Simulation summary

[SevenNet-l3i5 (machine-learned potential)] rhombohedral K2Pb2AsP in R3m, rhombohedral (remark: without LO-TO splitting): ω_max(Γ) = 240 cm⁻¹
[PET-OMat-S (machine-learned potential)] orthorhombic Pb3Zn2Se2Te3 in Imm2, orthorhombic (remark: without LO-TO splitting): ω_max(Γ) = 178 cm⁻¹
[HSE06] tetragonal Cu2AgSb in P4/mmm, tetragonal (remark: without LO-TO splitting): ω_max(Γ) = 158 cm⁻¹
[PBEsol] orthorhombic Tl2MgFCl3 in Immm, orthorhombic (remark: without LO-TO splitting): ω_max(Γ) = 523 cm⁻¹